{"compound": "nitrided SiO₂ film on the polar 4H-SiC surfaces", "system": "Si atom (bonded to 4 C at 1.79 to 1.96 Å; 1.8 Å from the defect's centre; 1.4 Å into the 4H-SiC from the interface at the C face (000-1) of 4H-SiC) at a C dangling bond (backed by three Si) (charge -1; 0.9 Å into the 4H-SiC from the interface at the C face (000-1) of 4H-SiC) in a stack", "method": "PBEsol ΔSCF on HSE06 geometries", "remark": "atoms' shifts narrowly missed their lab check; one small model of the interface; the frozen core made Si's shifts 12% too large in test molecules", "core-level Si 2p binding-energy shift (relative to the mean line inside the 4H-SiC without the defect) [eV]": -0.61, "initial-state part of the Si 2p shift (relative to the mean line inside the 4H-SiC without the defect) [eV]": -0.70, "final-state (screening) part of the Si 2p shift (relative to the mean line inside the 4H-SiC without the defect) [eV]": 0.09}
{"compound": "SiO₂-covered Si(110)", "system": "Si atom (bonded to 2 O at 1.61 to 1.62 Å and 2 Si at 2.31 to 2.35 Å; bonded to the added O; 0.9 Å into the Si from the interface) at interstitial O (charge 0; 0.3 Å into the Si from the interface) in a stack", "method": "PBEsol ΔSCF on HSE06 geometries", "remark": "atoms' shifts narrowly missed their lab check; one small model of the interface; the frozen core made Si's shifts 12% too large in test molecules", "core-level Si 2p binding-energy shift (relative to the mean line inside the Si without the defect) [eV]": 1.31, "initial-state part of the Si 2p shift (relative to the mean line inside the Si without the defect) [eV]": 0.55, "final-state (screening) part of the Si 2p shift (relative to the mean line inside the Si without the defect) [eV]": 0.76}